First-principles data

| Formula | Symmetry | System | Method | Remark | Result |
|---|---|---|---|---|---|
| silver hydrogen difluoride (AgHF2) | R-3m, rhombohedral | at 8 gigapascals | DFT-PBEsol | without LO-TO splitting | top zone-centre optical mode 2014 cm^-1 |
| TaMoSe4 | P-6m2, hexagonal | ε = +1.6% along [11-20], all other strain components zero | r2SCAN+rVV10 | - | average DOS within approximately ±0.2 eV of the Fermi level 0.407 states/eV per atom |